{"compound": "amorphous InGaZnO4 (a-InGaZnO4)", "system": "O atom (neighbours Zn at 1.87 Å (which has 4 O), Zn at 1.87 Å (3 O), In at 2.05 Å (5 O); 2.54 Å from the defect) at an O vacancy (charge +2; the missing O was bonded to 1 In, 1 Ga and 1 Zn; nearest metals In at 2.1 Å, Zn at 2.2 Å, Ga at 2.4 Å, Zn at 2.9 Å and Zn at 3.0 Å)", "method": "HSE06 on r2SCAN geometries", "remark": "such values missed their lab check; a learned potential made the glass", "¹⁷O quadrupolar coupling constant C_Q [MHz]": 5.39, "EFG tensor asymmetry": 0.28}